First-principles data

Calculations on a (110)-oriented ScSeS surface (C2/m, No. 12) (14.5 Å thick) with HSE06 yield an electron affinity χ of 3.19 eV. Calculations on a sheet of Sn3Se3S (P21/m) (2 layers) with LDA yield an electron affinity χ of 4.81 eV. Calculations on the (010) surface of CaP4 (P21/c) (7.7 Å film) with LDA yield an electron affinity χ of 3.70 eV. Calculations on a (001)-oriented wolframite-type MgMoO₄ surface (9.8 Å thick) with LDA yield an electron affinity χ of 5.19 eV. With PBEsol, we obtain for the (101̄0) surface of cesium gold oxide (Cs₃AuO) (P6₃/mmc, No. 194) (6.7 Å thick) an electron affinity χ of 1.57 eV. With HSEsol, we obtain for the (001) surface of cadmium zirconium fluoride (CdZrF₆) (Fm3̄m, No. 225) (12.7 Å thick) an electron affinity χ of 3.64 eV. Calculations on a (100)-oriented Sr₂CuFeO₃S surface (P4/nmm, No. 129) (9.6 Å thick) with HSE06 (remark: doubtful) yield an electron affinity χ of 2.62 eV. With BEEF-vdW, we obtain for the (101) surface of copper oxide (Cu₂O) (P4₃2₁2, No. 96) (7.0 Å thick) (remark: doubtful: the cells may differ in a second way, such as a distortion that only some of them made, so their differences needn't come from the stated change) an electron affinity χ of 4.77 eV. In experiments on Cu2O (cuprite, Pn-3m), the electron affinity is 3.1 eV (300 K, approximate value). Calculations on the (010) surface of silver manganese oxide (AgMnO₄) (P2₁/c, No. 14) (12.5 Å thick) with HSE12s yield an electron affinity χ of 5.79 eV. Calculations on the (11-20) surface of CdCN2 (R-3m) (8.8 Å film) with HSE06 yield an electron affinity χ of 2.26 eV. With PBEsol+U, we obtain for the (0001) surface of cesium cerium chloride (Cs₂CeCl₆) (P3̄m1, No. 164) (18.0 Å thick) an electron affinity χ of 4.56 eV. Calculations on a (001)-oriented Al₂GeO₅ surface (Cmcm, No. 63) (14.2 Å thick) with PBEsol+D3 yield an electron affinity χ of 4.49 eV.